Calculated properties

At the PBE0-D3(BJ)//ωB97X-D3(BJ) level, the pre-reactive complex for the protonolysis reaction Al(C$_2$H$_5$)$_2$F + HF → Al(C$_2$H$_5$)F$_2$ + C$_2$H$_6$ in the gas phase (spin multiplicity 1) (remark: not checked against measurements) shows an enthalpy at 298 K relative to the separated reactants of -47.1 kJ/mol.
According to r²SCAN, an O atom (bonded to 3 In and 1 Ga; 2.90 Å from the defect) at interstitial H (charge -1; as H on metal; nearest metals In at 1.8 Å, Ga at 1.9 Å, Ga at 2.3 Å, In at 2.6 Å and Ga at 3.7 Å) in amorphous In-Ga-Zn oxide (In:Ga:Zn = 3:2:1) (remark: such values missed their lab check; a learned potential made the glass; usually not the lowest form at this charge; includes a lasting rearrangement of the glass) has a quadrupole coupling C_Q of ¹⁷O of 3.24 MHz and a field-gradient asymmetry η of 0.63.
At the r²SCAN level, an O atom (of a hydroxyl; neighbours Zn at 1.92 Å (which has 3 O), Zn at 2.06 Å (4 O), Ga at 2.22 Å (6 O); H at 0.968 Å; 0.97 Å from the defect) at an O vacancy holding two H (charge +2; as one H on metal and a hydroxyl; the missing O was bonded to 1 In, 1 Ga and 2 Zn; nearest metals Zn at 1.9 Å, Zn at 2.0 Å, Ga at 2.2 Å, In at 2.4 Å and Ga at 3.5 Å) in amorphous In-Ga-Zn oxide (In:Ga:Zn = 1:4:1) (remark: such values missed their lab check; a learned potential made the glass; the structure isn't a minimum in HSE06) shows a quadrupole coupling C_Q of ¹⁷O of -6.64 MHz and a field-gradient asymmetry η of 0.62.
At the CCSD(T)//ωB97X-D3(BJ) level, the silylation channel of the gas-phase NiCl$_2$ + SiH$_2$Cl$_2$ reaction leading to Ni(SiHCl$_2$)Cl + HCl (remark: not checked against measurements; a large T1 diagnostic; an atom bridges the metal and another atom in the product) shows a reaction enthalpy at 298 K of 58.1 kJ/mol.
At the PBEsol on r²SCAN+rVV10 geometries level, a free-standing (001) film of 3 cation layers cut from polar orthorhombic (Pca21) ZrO2 (polar axis c, bare) (remark: not checked against measurements; includes the effect of the field from its faces' net charge; it may have no barrier to the lower form; only metastable) shows an excess energy per surface area (mean of both faces, relative to the crystal) of 2.072 J/m² and an energy relative to the bulk monoclinic (P21/c) phase of 1202.9 meV per cation.
According to r²SCAN, an ordered alloy with B on 1 of 16 Si sites in silicon [Fd$\bar{3}$m, No. 227] (cell formula Si$_{15}$B, SG F$\bar{4}$3m, charge 0) (remark: good to about 1 Å³) has a volume change per B atom (from the pure host) of -17.4 Å³.
According to r²SCAN, the Mg$_{\mathrm{Si}}$–Si$_{\mathrm{N}}$ pair in β-silicon nitride (nitrogen site having 3 silicon neighbours, mean distance 1.74 Å, excess of spin-up over spin-down worth 1 μB at charge +2 and 0 μB at charge +1, charge +1 relaxed to a metastable form) (remark: it has rearranged away from the named sites) has a mass-weighted displacement ΔQ between the charge states (+2/+1) of 2.53 amu^½ Å and a largest displacement of an atom between the charge states (+2/+1) of 0.26 Å.
At the r²SCAN+rVV10 on rev-vdW-DF2 geometries level, an ordered monolayer of the carboxylic acid C12H24O2 (R-COOH → RCOO* + ½ H2, R = undecyl) on unmodified RuAl (110) surface (remark: not checked against measurements; r2SCAN+rVV10's magnetism here may be an artefact; a small difference, which magnifies errors) shows a reaction energy per added molecule (on going from 3.19 to 3.99 per nm², negative if favourable) of -2.3 eV and a reaction energy per added molecule (on going from 3.99 to 5.32 per nm², negative if favourable) of -2.6 eV.
According to ωB97M-V/SMD//B3LYP-D4, the aqueous cleavage of the Si-N bond of SiF3-N(CH3)SiH3 (a cluster model of SiCN) by F⁻ (3 further explicit waters, etchant at 1 mol/L, associative path) (remark: this method missed its lab check) has a Gibbs energy of the reactant complex relative to the separated reactants (25 °C) of 34.9 kJ/mol, a Gibbs energy of the first intermediate relative to the separated reactants (adduct, 25 °C) of -21.7 kJ/mol, a Gibbs energy of the second transition state relative to the separated reactants (Si-O forms, 25 °C) of 8.5 kJ/mol, a Gibbs energy of the second intermediate relative to the separated reactants (adduct, 25 °C) of 3.8 kJ/mol, a Gibbs energy of the third transition state relative to the separated reactants (2 H transfers, 25 °C) of 14.7 kJ/mol and a Gibbs energy of the third intermediate relative to the separated reactants (adduct, 25 °C) of -56.9 kJ/mol.
At the HSE06-D3(BJ)//r²SCAN+rVV10 level, the etch step (*Cl)(*SbH)GaCl2 → the surface without it + GaCl3(g) (GaCl3 leaving; once the site has reacted with 3 HCl) on bare (110) facet of GaSb (simulation cell with a 1.58 nm² cross-section parallel to the surface) (remark: not checked against measurements) shows a reaction energy (to the separated products) of 1.66 eV.
According to optB88-vdW on rev-vdW-DF2 geometries, an ordered monolayer of the phosphonic acid C11H25O4P (R-PO(OH)2 → RPO3H* + ½ H2, R = 11-hydroxyundecyl) on pristine Au(111) (4.58 molecules/nm², 1 per cell) (remark: not checked against measurements; without the herringbone reconstruction) has a reaction energy per molecule (from the uncoated surface and the gas, negative if favourable) of -1.91 eV.
At the HISS level, the point defect Ti$_{\mathrm{Ga}}$ in beta-gallium oxide [C2/m, No. 12] (Ga site type: 6 × O at mean 2.00 Å, spin polarization 0 μB at q = +1 and 1 μB at q = 0) (remark: such values missed their lab check) shows a vertical emission energy if radiative (electron capture at charge +1) of 0.45 eV and a vertical photoionization energy (electron release from charge 0) of 2.82 eV.
According to r²SCAN, the Cd$_{\mathrm{Ga}}$–O$_{\mathrm{P}}$ pair in zinc-blende gallium phosphide (charge -2, Cs symmetry, local vibrational mode: the only one) has a harmonic wavenumber of 651 cm-1, a harmonic wavenumber (64-site cell, one k-point) of 632 cm-1 and a harmonic wavenumber (¹⁸O in place of ¹⁶O at the defect's O) of 618 cm-1.
According to LAK on r²SCAN geometries, an O atom (bonded to 4 In; 3.94 Å from the defect) at an O vacancy with one H 4.0 Å away (charge -1; as H on metal; the missing O was bonded to 4 In; the metals nearest to the vacant site are In at 1.7 Å, In at 1.9 Å, In at 2.0 Å, Zn at 3.7 Å and Ga at 3.8 Å) in amorphous indium gallium zinc oxide with an atomic ratio of In:Ga:Zn = 4:1:1 (remark: such values missed their lab check; a learned potential made the glass; metals trap two of the electrons, and in HSE06 such forms are almost never as stable as charge +1) has a quadrupole coupling C_Q of ¹⁷O of -1.60 MHz.
At the r²SCAN level, the N$_{\mathrm{i}}$–V$_{\mathrm{Rh}}$ pair in Rh$_2$Si [Pnma, No. 62] (Rh vacancy at Wyckoff 4c, nearest Si neighbor at 2.47 Å) (remark: not checked against measurements) shows a formation energy relative to that of N's most stable site (extreme Rh-rich limit, where a native defect costs no energy) of 1.95 eV, a formation energy relative to that of N's most stable site (extreme Si-rich limit, where a native defect costs no energy) of 0.00 eV and a formation energy relative to that of N's most stable site (chemical potentials midway between their two extremes) of 0.00 eV.
According to HSE06 on r²SCAN geometries, an O atom (bonded to 1 Ga and 3 Zn; 2.75 Å from the defect) at interstitial H (charge +1; as a hydroxyl; nearest metals Zn at 2.4 Å, Zn at 2.4 Å, Zn at 2.5 Å, In at 2.8 Å and Ga at 2.8 Å) in amorphous indium gallium zinc oxide with an atomic ratio of In:Ga:Zn = 1:3:6 (remark: such values missed their lab check; a learned potential made the glass; includes a lasting rearrangement of the glass) has a quadrupole coupling C_Q of ¹⁷O of -2.00 MHz.
At the rev-vdW-DF2 level, Ru on B's site in free-standing monolayer h-BN (remark: depends on the cell's size; not checked against measurements) shows a formation energy when neutral (from hcp Ru and α-B) of 7.81 eV.
According to HSE06 on r²SCAN geometries, an O atom (bonded to 2 In and 1 Zn at 1.88 to 2.13 Å) in indium zinc oxide (amorphous, 2 In per 1 Zn) (defect-free, melt-quenched sample 6) (remark: such values missed their lab check; a learned potential made the glass) has a quadrupole coupling C_Q of ¹⁷O of 6.00 MHz.
According to HSE06, the Ga$_{\mathrm{Al}}$–N$_{\mathrm{O}}$ pair in corundum (alumina) (charge 0, spin 1/2, about C1 symmetry, nucleus: Ga with 1 N at 1.89 Å and 5 O at 1.90 to 2.09 Å, part of the defect, 1.89 Å from the atom with the most spin) (remark: the isotropic part lacks core polarization) has a principal ⁶⁹Ga hyperfine value (smallest in size) of -77.6 MHz, a principal ⁶⁹Ga hyperfine value (middle in size) of -89.9 MHz and a principal ⁶⁹Ga hyperfine value (largest in size) of -90.5 MHz.
According to rev-vdW-DF2, CH$_3$CH$_2$I* → CH$_2$CH$_2$I* + H* on Ru(0001) already carrying 9.8 × 10¹⁴ CO/cm² (1.02 nm² of surface per periodic cell) (remark: this method missed its lab check on clean surfaces' barriers; only an estimate, as no saddle converged; the clean surface's value is doubtful; further bonds break past the saddle) has an energy of the transition state less that on the clean surface, both relative to the gas of 1.08 eV.
At the HSE06 on r²SCAN geometries level, an O atom (bonded to 1 In and 2 Ga; 3.10 Å from the defect) at an O vacancy (charge +2; the missing O was bonded to 3 Ga; nearest metals Ga at 1.8 Å, Ga at 2.1 Å, Ga at 2.8 Å, In at 3.1 Å and Ga at 3.5 Å) in indium gallium oxide (amorphous, 1 In per 2 Ga) (remark: such values missed their lab check; a learned potential made the glass) shows a quadrupole coupling C_Q of ¹⁷O of 6.06 MHz.
According to r²SCAN, NbN [Fm-3m] (in biaxial tension in (111), equal strains in the plane, free along its normal) (remark: in r2SCAN the structure is unstable, or nearly so, even before it's strained) has a distance between the Nb-N neighbours that the load stretches most (at 10% biaxial strain) of 2.286 Å, a distance between the Nb-N neighbours that the load stretches most (at 12% biaxial strain) of 2.301 Å, a distance between the Nb-N neighbours that the load stretches most (at 12.9% biaxial strain) of 2.306 Å, a distance between the Nb-N neighbours that the load stretches most (at 14% biaxial strain) of 2.312 Å and a distance between the Nb-N neighbours that the load stretches most (at 16% biaxial strain) of 2.303 Å.
According to r²SCAN+rVV10, monoclinic (P21/c) Hf0.5Zr0.5O2 with Si on 6.25% of the cation sites and Ce on 6.25% of the cation sites (stress-free, one quasi-random Hf14Zr14Si2Ce2O64 cell) (remark: not checked against measurements; the monoclinic phase is strongly distorted) has a Hill bulk modulus of 177 GPa and a Hill shear modulus of 82 GPa.
According to PBEsol on r²SCAN geometries, interstitial Ni in amorphous Al$_3$O$_3$N (cell average, taking the minimum-energy configuration from each cell) (remark: not checked against measurements; a learned potential made the glass) has a transition level above valence band (+2/+1) of 1.04 eV and a transition level above valence band (+1/0) of 1.51 eV.
At the r²SCAN level, C trapped at a vacancy of V in vanadium disilicide [P6$_2$22, No. 180] (C adjacent to 4 Si and 1 V) shows a vibrational energy ħω of C in the fixed host (lowest of three modes) of 59 meV, a vibrational energy ħω of C in the fixed host (middle of three modes) of 74 meV and a vibrational energy ħω of C in the fixed host (highest of three modes) of 81 meV.
According to PBEsol on r²SCAN geometries, dissolved Mn in AlSc [Pm$\bar{3}$m, No. 221] (element-rich limits at μ$_i$ = μ$_i$(pure element) or where a vacancy formation energy reaches zero, other compounds neglected) (remark: the same calculation in r2SCAN missed its lab check; this route is in doubt) has an equilibrium activation energy of diffusion by Sc vacancies, from its most stable site (Sc-rich) of 4.20 eV, an equilibrium activation energy of diffusion by Al vacancies, from its most stable site (Sc-rich) of 3.34 eV, an equilibrium activation energy of diffusion by Sc vacancies, from its most stable site (Al-rich) of 1.92 eV and an equilibrium activation energy of diffusion by Al vacancies, from its most stable site (Al-rich) of 4.80 eV.
According to r²SCAN+rVV10, diamond(111), with one H on each top C atom, after replacing 18.3 H per nm² by Cl (simulation cell with a 0.88 nm² cross-section parallel to the surface) (remark: a rebuilt layer, which a real surface needn't reach; from a provisional projection) has a mean ICOHP of the intact back bonds to C before the modification (lifted surface C bonded to 1 Cl of the added atoms) of -10.78 eV and a mean ICOHP of the intact back bonds to C after the modification (lifted surface C bonded to 1 Cl of the added atoms) of -11.40 eV.
At the PBEsol on HSE06 geometries level, the O$_{\mathrm{C}}$–Sc$_{\mathrm{Si}}$ pair in 4H-silicon carbide (4H polytype, charge 0, spin 1/2, on the hexagonal site of C and the quasi-cubic site of Si, about C1 symmetry, nucleus: Si with 4 C at 1.83 to 1.90 Å, 3.06 Å from the atom with the most spin) shows a net spin on the atom (in its Voronoi cell) of 0.012 electrons.
According to LAK on r²SCAN geometries, an O atom (bonded to 2 In and 2 Zn; 3.11 Å from the defect) at interstitial H (charge -1; as a hydroxyl; nearest metals Zn at 2.4 Å, Zn at 2.4 Å, Zn at 2.5 Å, Zn at 2.8 Å and In at 2.9 Å) in amorphous In-Ga-Zn oxide (In:Ga:Zn = 1:1:2) (remark: such values missed their lab check; a learned potential made the glass; it may ionize in a larger cell; metals trap two of the electrons, and in HSE06 such forms are almost never as stable as charge +1; includes a lasting rearrangement of the glass) has a quadrupole coupling C_Q of ¹⁷O of 1.89 MHz.
According to transition-state theory on r²SCAN+rVV10, an Au adatom on bare InP(110) (remark: this method missed its lab check on barriers) has a rate per path of hopping in the second easiest direction (25 °C) of 0.00014 s⁻¹, a rate per path of hopping in the second easiest direction (100 °C) of 0.25 s⁻¹, a rate per path of hopping in the second easiest direction (250 °C) of 1200 s⁻¹ and a rate per path of hopping in the second easiest direction (400 °C) of 140000 s⁻¹.
At the r²SCAN+rVV10 level, the (001) surface of monoclinic WO$_3$, bare at first, after ligand exchange of 2.8 O per nm² at a ratio of 2 Br per O (simulation cell with a 1.08 nm² cross-section parallel to the surface) shows a mean Bader charge before the modification (surface W bonded to 1 Br of the added atoms) of 3.12 e, a mean Bader charge after the modification (surface W bonded to 1 Br of the added atoms) of 3.02 e, a mean length of the intact back bonds to O before the modification (surface W bonded to 1 Br of the added atoms) of 1.929 Å and a mean length of the intact back bonds to O after the modification (surface W bonded to 1 Br of the added atoms) of 1.908 Å.
At the RPBE//rev-vdW-DF2 level, the AlClI$_2$* → AlI$_2$* + Cl* step on the (001) face of Al/Cu-terminated η2-CuAl, indexed with b < c < a (remark: this method puts whole depositions too far uphill) shows a reaction energy (each species adsorbed separately) of 0.08 eV.